DFT results

r²SCAN+rVV10 predicts that the band of the antisymmetric Si-O stretch of O bonded to Ga and Si (one mode per cell) at the reacting site after the step O-H* + O-Si(SiCl3)Cl2* → (O)2Si(SiCl3)Cl* + HCl (earlier: Si2Cl6 binds at O-H and loses Cl as HCl; SiCl3 = trichlorosilyl) on amorphous InGaZnO4 with 6.9 OH/nm² (1.2 nm² cell) (remark: not checked against measurements; one small patch, and a learned potential made the glass; the product may have lower forms) has a surface-normal component of the infrared intensity per cell of 4.4 km/mol.